DFT results

At the DFT-PBEsol level, the (11-20) surface of KRhF6 (R-3) (3.7 Å film) shows a surface energy of 0.08 J/m².
According to hybrid DFT (HSE06), the (10-10) surface of Sn6CuAu2Ni3 (P-31m) (thickness t = 12.2 Å) (remark: doubtful: it includes the strain energy of another functional's geometry) has a surface energy of 1.07 J/m².
According to hybrid DFT (HSE06), the (10-10) surface of Sn8Co (P-62m) (thickness t = 6.9 Å) (remark: doubtful: it includes the strain energy of another functional's geometry) has a surface energy of 0.28 J/m².
At the MACE-MPA-0 (machine-learned potential) level, the (101) surface of Zn4Cu2La (I4/mmm) (thickness t = 4.0 Å) shows a surface energy of 1.01 J/m².